First-principles data

Within r2SCAN, wurtzite GaN with 6.25% B on the cation sublattice (0 GPa, Ga45B3N48 quasirandom supercell, single configuration, one polar domain) (remark: not checked against measurements) is found to have a stiffness tensor element c11 of 376 GPa, a stiffness tensor element c12 of 134 GPa, a stiffness tensor element c13 of 98 GPa, a stiffness tensor element c33 of 413 GPa and a stiffness tensor element c44 of 103 GPa. Within LDA, wurtzite GaN with 33.3% Lu on the cation sublattice ((0001) film, -3% epitaxial strain, one Ga32Lu16N48 SQS supercell, single-domain state) (remark: not checked against measurements) is found to have a stiffness tensor element c11 of 281 GPa, a stiffness tensor element c12 of 155 GPa, a stiffness tensor element c13 of 135 GPa, a stiffness tensor element c33 of 288 GPa and a stiffness tensor element c44 of 50 GPa. Within PBEsol, polar orthorhombic (Pca21) ZrO2 with Gd on 12.5% of the cation sites, Ti on 6.25% of the cation sites and compensating vacancies on 3.12% of the O sites (stress-free, one quasi-random Zr26Gd4Ti2O62 cell, single domain, axis 1 the long one and 3 along the polarization as counted from fluorite) (remark: not checked against measurements; the polar phase is strongly distorted) is found to have a stiffness tensor element c11 of 329 GPa, a stiffness tensor element c22 of 364 GPa, a stiffness tensor element c33 of 358 GPa, a stiffness tensor element c23 of 125 GPa, a stiffness tensor element c13 of 106 GPa and a stiffness tensor element c12 of 136 GPa. polar orthorhombic (Pca21) ZrO2 with uncompensated vacancies on 3.12% of the O sites ((111) film at +2% biaxial strain, Zr32O62 cell, single domain, axis 1 the long one and 3 along the polarization as counted from fluorite) was studied in PBEsol (remark: not checked against measurements), where its stiffness tensor element c11 equals 304 GPa, its stiffness tensor element c22 equals 342 GPa, its stiffness tensor element c33 equals 323 GPa, its stiffness tensor element c23 equals 107 GPa, its stiffness tensor element c13 equals 86 GPa and its stiffness tensor element c12 equals 114 GPa. Within r2SCAN, wurtzite AlN co-doped with Zn (16.7% of cation sites) and Si (16.7% of cation sites) ((0001) film, 0% epitaxial strain, one Al32Zn8Si8N48 SQS supercell, single-domain state) (remark: not checked against measurements) is found to have a stiffness tensor element c11 of 384 GPa, a stiffness tensor element c12 of 134 GPa, a stiffness tensor element c13 of 104 GPa, a stiffness tensor element c33 of 387 GPa and a stiffness tensor element c44 of 111 GPa. Within LDA, Pca2₁ HfO2 with 3.12% Mg on cation sites, compensated by vacancies on 1.56% of O sites ((001) thin film under +1% epitaxial strain, equal biaxial, one Hf31MgO63 SQS supercell, single-domain, Cartesian 1 along the longest lattice vector of the polar cell, 3 along +P with fluorite as the zero of polarization) (remark: not checked against measurements) is found to have a stiffness tensor element c11 of 370 GPa, a stiffness tensor element c22 of 394 GPa, a stiffness tensor element c33 of 381 GPa, a stiffness tensor element c23 of 127 GPa, a stiffness tensor element c13 of 115 GPa and a stiffness tensor element c12 of 137 GPa. Pca2₁ ZrO2 with 3.12% Mg on cation sites, compensated by vacancies on 1.56% of O sites (fully relaxed (zero stress), one Zr31MgO63 SQS realization, single ferroelectric domain, Voigt axes 1 ∥ long lattice vector and 3 ∥ P counted from fluorite) was studied in r2SCAN+rVV10 (remark: not checked against measurements), where its stiffness tensor element c11 equals 357 GPa, its stiffness tensor element c22 equals 375 GPa, its stiffness tensor element c33 equals 374 GPa, its stiffness tensor element c23 equals 124 GPa, its stiffness tensor element c13 equals 107 GPa and its stiffness tensor element c12 equals 139 GPa. polar orthorhombic (Pca21) HfO2 with Nd on 12.5% of the cation sites and compensating vacancies on 3.12% of the O sites (stress-free, one quasi-random Hf28Nd4O62 cell, single domain, axis 1 the long one and 3 along the polarization as counted from fluorite) was studied in LDA (remark: not checked against measurements; the polar phase is strongly distorted), where its stiffness tensor element c11 equals 359 GPa, its stiffness tensor element c22 equals 414 GPa, its stiffness tensor element c33 equals 404 GPa, its stiffness tensor element c23 equals 150 GPa, its stiffness tensor element c13 equals 121 GPa and its stiffness tensor element c12 equals 145 GPa. the polar Pca2₁ phase of Hf0.5Zr0.5O2 with 12.5 cat.% Ce ((001) thin film under -2% epitaxial strain, equal biaxial, one Hf14Zr14Ce4O64 SQS supercell, single-domain, Cartesian 1 along the longest lattice vector of the polar cell, 3 along +P with fluorite as the zero of polarization) was studied in PBEsol (remark: not checked against measurements), where its stiffness tensor element c11 equals 409 GPa, its stiffness tensor element c22 equals 385 GPa, its stiffness tensor element c33 equals 406 GPa, its stiffness tensor element c23 equals 154 GPa, its stiffness tensor element c13 equals 147 GPa and its stiffness tensor element c12 equals 188 GPa. Within PBEsol, polar orthorhombic (Pca21) HfO2 with Gd on 12.5% of the cation sites, Ti on 6.25% of the cation sites and compensating vacancies on 3.12% of the O sites (stress-free, one quasi-random Hf26Gd4Ti2O62 cell, single domain, axis 1 the long one and 3 along the polarization as counted from fluorite) (remark: not checked against measurements; the polar phase is strongly distorted) is found to have a stiffness tensor element c11 of 349 GPa, a stiffness tensor element c22 of 376 GPa, a stiffness tensor element c33 of 377 GPa, a stiffness tensor element c23 of 129 GPa, a stiffness tensor element c13 of 112 GPa and a stiffness tensor element c12 of 143 GPa. Within PBEsol, wurtzite Al0.67Sc0.33N with 2.08% La on the cation sublattice (0 GPa, Al31Sc16LaN48 quasirandom supercell, single configuration, one polar domain) (remark: not checked against measurements) is found to have a stiffness tensor element c11 of 283 GPa, a stiffness tensor element c12 of 144 GPa, a stiffness tensor element c13 of 130 GPa, a stiffness tensor element c33 of 188 GPa and a stiffness tensor element c44 of 92 GPa. Within HSE06, wurtzite Al0.75Sc0.25N with 8.33% Gd on the cation sublattice (0 GPa, Al32Sc12Gd4N48 quasirandom supercell, single configuration, one polar domain) (remark: not checked against measurements) is found to have a stiffness tensor element c11 of 291 GPa, a stiffness tensor element c12 of 145 GPa, a stiffness tensor element c13 of 126 GPa, a stiffness tensor element c33 of 226 GPa and a stiffness tensor element c44 of 95 GPa. Within r2SCAN, ZnS in the wurtzite structure (stress-free, single domain) (remark: not checked against measurements) is found to have a stiffness tensor element c11 of 127 GPa, a stiffness tensor element c12 of 59 GPa, a stiffness tensor element c13 of 45 GPa, a stiffness tensor element c33 of 152 GPa and a stiffness tensor element c44 of 30 GPa. Within HSE06, Pca2₁ ZrO2 with 6.25% Al on cation sites, compensated by vacancies on 1.56% of O sites (fully relaxed (zero stress), one Zr30Al2O63 SQS realization, single ferroelectric domain, Voigt axes 1 ∥ long lattice vector and 3 ∥ P counted from fluorite) (remark: not checked against measurements) is found to have a stiffness tensor element c11 of 293 GPa, a stiffness tensor element c22 of 392 GPa, a stiffness tensor element c33 of 401 GPa, a stiffness tensor element c23 of 134 GPa, a stiffness tensor element c13 of 88 GPa and a stiffness tensor element c12 of 117 GPa. Within r2SCAN+rVV10, wurtzite GaN with La on 16.7% of the cation sites ((0001) film at -2% biaxial strain, one quasi-random Ga40La8N48 cell, single domain) (remark: not checked against measurements) is found to have a stiffness tensor element c11 of 280 GPa, a stiffness tensor element c12 of 151 GPa, a stiffness tensor element c13 of 114 GPa, a stiffness tensor element c33 of 311 GPa and a stiffness tensor element c44 of 60 GPa. polar orthorhombic (Pca21) Hf0.5Zr0.5O2 with uncompensated vacancies on 3.12% of the O sites ((001) film at 0% biaxial strain, one quasi-random Hf16Zr16O62 cell, single domain, axis 1 the long one and 3 along the polarization as counted from fluorite) was studied in r2SCAN+rVV10 (remark: not checked against measurements), where its stiffness tensor element c11 equals 388 GPa, its stiffness tensor element c22 equals 386 GPa, its stiffness tensor element c33 equals 353 GPa, its stiffness tensor element c23 equals 122 GPa, its stiffness tensor element c13 equals 114 GPa and its stiffness tensor element c12 equals 155 GPa. Within r2SCAN, wurtzite AlN co-doped with Mg (8.33% of cation sites) and Si (8.33% of cation sites) (0 GPa, Al40Mg4Si4N48 quasirandom supercell, single configuration, one polar domain) (remark: not checked against measurements) is found to have a stiffness tensor element c11 of 390 GPa, a stiffness tensor element c12 of 133 GPa, a stiffness tensor element c13 of 104 GPa, a stiffness tensor element c33 of 362 GPa and a stiffness tensor element c44 of 118 GPa. wurtzite AlN co-doped with Ca (16.7% of cation sites) and Si (16.7% of cation sites) ((0001) film, -1% epitaxial strain, one Al32Ca8Si8N48 SQS supercell, single-domain state) was studied in LDA (remark: not checked against measurements), where its stiffness tensor element c11 equals 320 GPa, its stiffness tensor element c12 equals 143 GPa, its stiffness tensor element c13 equals 110 GPa, its stiffness tensor element c33 equals 310 GPa and its stiffness tensor element c44 equals 85 GPa. wurtzite GaN co-doped with Li (2.08% of cation sites) and Ti (4.17% of cation sites) (0 GPa, Ga45Ti2LiN48 quasirandom supercell, single configuration, one polar domain) was studied in r2SCAN+rVV10 (remark: not checked against measurements), where its stiffness tensor element c11 equals 347 GPa, its stiffness tensor element c12 equals 135 GPa, its stiffness tensor element c13 equals 101 GPa, its stiffness tensor element c33 equals 375 GPa and its stiffness tensor element c44 equals 92 GPa. Within r2SCAN, wurtzite Al0.75Sc0.25N with Gd on 16.7% of the cation sites (stress-free, one quasi-random Al28Sc12Gd8N48 cell, single domain) (remark: not checked against measurements) is found to have a stiffness tensor element c11 of 256 GPa, a stiffness tensor element c12 of 136 GPa, a stiffness tensor element c13 of 123 GPa, a stiffness tensor element c33 of 204 GPa and a stiffness tensor element c44 of 84 GPa. polar orthorhombic (Pca21) Hf0.5Zr0.5O2 with La on 6.25% of the cation sites and compensating vacancies on 1.56% of the O sites ((111) film at -1% biaxial strain, one quasi-random Hf15Zr15La2O63 cell, single domain, axis 1 the long one and 3 along the polarization as counted from fluorite) was studied in PBEsol (remark: not checked against measurements), where its stiffness tensor element c11 equals 365 GPa, its stiffness tensor element c22 equals 357 GPa, its stiffness tensor element c33 equals 358 GPa, its stiffness tensor element c23 equals 126 GPa, its stiffness tensor element c13 equals 122 GPa and its stiffness tensor element c12 equals 149 GPa. Within PBEsol, wurtzite Zn0.67Mg0.33O with Sr on 8.33% of the cation sites (stress-free, one quasi-random Zn28Mg16Sr4O48 cell, single domain) (remark: not checked against measurements) is found to have a stiffness tensor element c11 of 173 GPa, a stiffness tensor element c12 of 105 GPa, a stiffness tensor element c13 of 93 GPa, a stiffness tensor element c33 of 159 GPa and a stiffness tensor element c44 of 37 GPa. wurtzite AlN with 16.7% Ga on the cation sublattice (0 GPa, Al40Ga8N48 quasirandom supercell, single configuration, one polar domain) was studied in r2SCAN+rVV10 (remark: not checked against measurements), where its stiffness tensor element c11 equals 400 GPa, its stiffness tensor element c12 equals 140 GPa, its stiffness tensor element c13 equals 105 GPa, its stiffness tensor element c33 equals 394 GPa and its stiffness tensor element c44 equals 117 GPa. the polar Pca2₁ phase of ZrO2 with 6.25 cat.% Ti ((111) thin film under +3% epitaxial strain, equal biaxial, one Zr30Ti2O64 SQS supercell, single-domain, Cartesian 1 along the longest lattice vector of the polar cell, 3 along +P with fluorite as the zero of polarization) was studied in LDA (remark: not checked against measurements), where its stiffness tensor element c11 equals 229 GPa, its stiffness tensor element c22 equals 332 GPa, its stiffness tensor element c33 equals 352 GPa, its stiffness tensor element c23 equals 94 GPa, its stiffness tensor element c13 equals 53 GPa and its stiffness tensor element c12 equals 60 GPa. polar orthorhombic Hf0.5Zr0.5O2 (space group Pca2_1) with 3.12% of the cations replaced by Ga and 3.12% by Ta (fully relaxed (zero stress), one Hf15Zr15GaTaO64 SQS realization, single ferroelectric domain, Voigt axes 1 ∥ long lattice vector and 3 ∥ P counted from fluorite) was studied in LDA (remark: not checked against measurements), where its stiffness tensor element c11 equals 397 GPa, its stiffness tensor element c22 equals 398 GPa, its stiffness tensor element c33 equals 387 GPa, its stiffness tensor element c23 equals 134 GPa, its stiffness tensor element c13 equals 124 GPa and its stiffness tensor element c12 equals 158 GPa. wurtzite Al0.67Sc0.33N with 16.7% La on the cation sublattice ((0001) film, 0% epitaxial strain, one Al24Sc16La8N48 SQS supercell, single-domain state) was studied in LDA (remark: not checked against measurements), where its stiffness tensor element c11 equals 204 GPa, its stiffness tensor element c12 equals 130 GPa, its stiffness tensor element c13 equals 119 GPa, its stiffness tensor element c33 equals 186 GPa and its stiffness tensor element c44 equals 70 GPa. wurtzite AlN co-doped with B (8.33% of cation sites) and Lu (8.33% of cation sites) (0 GPa, Al40B4Lu4N48 quasirandom supercell, single configuration, one polar domain) was studied in HSE06 (remark: not checked against measurements), where its stiffness tensor element c11 equals 358 GPa, its stiffness tensor element c12 equals 137 GPa, its stiffness tensor element c13 equals 123 GPa, its stiffness tensor element c33 equals 338 GPa and its stiffness tensor element c44 equals 109 GPa. Within LDA, polar orthorhombic (Pca21) Hf0.5Zr0.5O2 with Mg on 3.12% of the cation sites and compensating vacancies on 1.56% of the O sites ((001) film at +3% biaxial strain, one quasi-random Zr16Hf15MgO63 cell, single domain, axis 1 the long one and 3 along the polarization as counted from fluorite) (remark: not checked against measurements) is found to have a stiffness tensor element c11 of 238 GPa, a stiffness tensor element c22 of 349 GPa, a stiffness tensor element c33 of 333 GPa, a stiffness tensor element c23 of 105 GPa, a stiffness tensor element c13 of 75 GPa and a stiffness tensor element c12 of 63 GPa. Within PBEsol, polar orthorhombic (Pca21) HfO2 (monodomain (011) film at a biaxial strain of +1%, Voigt axes set with 1 on the long axis and 3 on the polarization vector counted from the fluorite structure) (remark: not checked against measurements) is found to have a stiffness tensor element c11 of 353 GPa, a stiffness tensor element c22 of 384 GPa, a stiffness tensor element c33 of 380 GPa, a stiffness tensor element c23 of 123 GPa, a stiffness tensor element c13 of 101 GPa and a stiffness tensor element c12 of 134 GPa. Within r2SCAN, Pca2₁ ZrO2 with 6.25% Sr on cation sites, compensated by vacancies on 3.12% of O sites (fully relaxed (zero stress), one Zr30Sr2O62 SQS realization, single ferroelectric domain, Voigt axes 1 ∥ long lattice vector and 3 ∥ P counted from fluorite) (remark: not checked against measurements) is found to have a stiffness tensor element c11 of 319 GPa, a stiffness tensor element c22 of 335 GPa, a stiffness tensor element c33 of 343 GPa, a stiffness tensor element c23 of 112 GPa, a stiffness tensor element c13 of 100 GPa and a stiffness tensor element c12 of 124 GPa. Within r2SCAN+rVV10, wurtzite AlN co-doped with Mg (8.33% of cation sites) and V (4.17% of cation sites) (0 GPa, Al42Mg4V2N48 quasirandom supercell, single configuration, one polar domain) (remark: not checked against measurements) is found to have a stiffness tensor element c11 of 375 GPa, a stiffness tensor element c12 of 136 GPa, a stiffness tensor element c13 of 111 GPa, a stiffness tensor element c33 of 338 GPa and a stiffness tensor element c44 of 113 GPa. Within r2SCAN, polar orthorhombic HfO2 (space group Pca2_1) with 3.12% of the cations replaced by Ba and 6.25% by Nb (fully relaxed (zero stress), one Hf29Nb2BaO64 SQS realization, single ferroelectric domain, Voigt axes 1 ∥ long lattice vector and 3 ∥ P counted from fluorite) (remark: not checked against measurements) is found to have a stiffness tensor element c11 of 339 GPa, a stiffness tensor element c22 of 388 GPa, a stiffness tensor element c33 of 373 GPa, a stiffness tensor element c23 of 128 GPa, a stiffness tensor element c13 of 97 GPa and a stiffness tensor element c12 of 133 GPa.